First-principles data

formula & space group & theory & result \\
\hline
Sn$_4$Pd$_{15}$Nb & P4/mmm & r2SCAN meta-GGA & g(E$_F$) 0.16 per eV per atom \\
Zn$_3$AgCa$_4$ & Pmm2 & r2SCAN meta-GGA & unscreened free-carrier plasma energy ħω_p 4.55 eV; smallest eigenvalue of the unscreened plasma frequency tensor 3.46 eV; first (lowest) plasmon energy 4.02 eV; transparency bandwidth above the plasmon resonance 0.00 eV; localised surface plasmon Q factor (−ε$_1$/ε$_2$) for 633 nm light 1.6; absorptance averaged over the solar spectrum in the opaque limit 25 % \\
GaCuI$_2$Br$_2$ & P1 & r2SCAN+rVV10 & ΔH$_f$ -0.6 eV/atom \\
Sc$_4$As$_2$PS & P2/m & r2SCAN meta-GGA & Im ε$_{inter}$ at ħω = 0.5 eV 1.8; Im ε$_{inter}$ at ħω = 0.75 eV 0.91; Im ε$_{inter}$ at ħω = 1 eV 2.7; Im ε$_{inter}$ at ħω = 1.25 eV 5.7; Im ε$_{inter}$ at ħω = 1.5 eV 7.4; Im ε$_{inter}$ at ħω = 2 eV 8.7 \\